compound, symmetry, system, theory, defect formation energy [eV]
GaB6As, C2, "neutral As-on-Ga antisite (site 1 of 2), 32-atom cell, from the pure elements", r2SCAN, -1.01
Al3CoRhRu, "Amm2, orthorhombic", "neutral point defect V_Rh, 24-atom cell, from the pure elements", PBEsol, 2.55
CNb2O, "Imm2, orthorhombic", "neutral point defect V_Nb (next to 4 C and 2 O), 36-atom cell, from the pure elements", PBEsol, 4.05
AsBrCrLi, "P3m1, trigonal", "neutral point defect V_Cr, 36-atom cell, from the pure elements", PET-OMat-S (machine-learned potential), 0.87